Simulation summary

Cu(111) (clean surface), reaction AlHMe2 → AlHMe* + Me* (AlHMe2 = hydridodimethylaluminium) at a full inhibitor layer of aniline (bound by aniline → C6H6N* + ½ H2; 5.4 per nm²), 1.48 nm² cell; rev-vdW-DF2//r2SCAN+rVV10 (remark: not checked against measurements; an inhibitor lifts off the surface, over an unknown barrier; from a constrained structure, not a true saddle; includes a rearrangement of the surface; other bonds change too; the inhibitors move aside, over an unknown barrier; the top may be a constrained point on the way into the layer); saddle-point energy relative to the isolated reactants 0.39 eV; change in transition-state energy on inhibition, inhibited minus uninhibited, most favourable site on each surface 1.24 eV
W(110) (clean surface), reaction WF6 → WF5* + F* at a full inhibitor layer of acetic acid (bound by AcOH → C2H3O2* + ½ H2; 7.4 per nm²), 1.48 nm² cell; r2SCAN+rVV10 (remark: not checked against measurements; from a constrained structure, not a true saddle; the inhibitors move aside, over an unknown barrier; the top may be a constrained point on the way into the layer); saddle-point energy relative to the isolated reactants 1.80 eV; change in transition-state energy on inhibition, inhibited minus uninhibited, most favourable site on each surface 3.90 eV